{"compound": "RuTaB", "space_group": "Pmma, No. 51", "system": "neutral B vacancy defect (Vac_{B}) (9-fold site), 36 atoms per supercell, pure elements as reference", "method": "r2SCAN+SOC", "remark": "doubtful: it includes the strain energy of another functional's geometry", "E_f [eV]": 1.6}
{"compound": "HfMnAs2O8", "space_group": "I-4m2, No. 119", "system": "neutral O vacancy defect (Vac_{O}) (3-fold site), 36 atoms per supercell, pure elements as reference", "method": "DFT (r2SCAN)", "remark": "not the ground state", "E_f [eV]": 2.4}
{"compound": "Sn3TiS6Se2", "space_group": "R-3m, No. 166", "system": "neutral interstitial Li (Li_{i}), 24 atoms per supercell, pure elements as reference", "method": "DFT (r2SCAN)", "E_f [eV]": -2.5}
{"compound": "AuCrF6", "space_group": "R-3, No. 148", "system": "neutral Au vacancy defect (Vac_{Au}), 32 atoms per supercell, pure elements as reference", "method": "r2SCAN+rVV10", "E_f [eV]": 1.4}
{"compound": "Pd2BaPAs", "space_group": "I4/mmm, No. 139", "system": "neutral P vacancy defect (Vac_{P}), 30 atoms per supercell, pure elements as reference", "method": "mBEEF", "remark": "doubtful: it includes the strain energy of another functional's geometry", "E_f [eV]": 0.7}
{"compound": "ordered In0.875Al0.125P0.75As0.25", "space_group": "R3m, No. 160", "system": "neutral Al on the In site (Al_{In}) (site 7 of 7), 48 atoms per supercell, pure elements as reference", "method": "DFT (r2SCAN)", "E_f [eV]": -0.7}
{"compound": "AgAu5", "space_group": "Amm2, No. 38", "system": "neutral interstitial B (B_{i}), Ag-rich case, periodic cell with 36 atoms", "method": "r2SCAN+SOC", "remark": "doubtful: it includes the strain energy of another functional's geometry", "E_f [eV]": 1.2}
{"compound": "Al3CuAg4", "space_group": "P2/m, No. 10", "system": "neutral Al vacancy defect (Vac_{Al}) (next to 8 Ag and 4 Al), 32 atoms per supercell, pure elements as reference", "method": "DFT (r2SCAN)", "E_f [eV]": 0.4}